Calculated properties

D022 TaNi3 (I4/mmm) (+2.4% biaxial strain in the (100) plane, other dimensions held) was studied in PBEsol, where its computed E_g equals 0.00 eV.

RbKNaSb (#186) was studied in HSE06, where its computed E_g equals 0.86 eV.

Mg2ZnSSe2 (Imm2) was studied in HISS+SOC, where its computed E_g equals 3.70 eV.

Within PBEsol, Cs2TaOI4Br (#107) is found to have a computed E_g of 1.02 eV.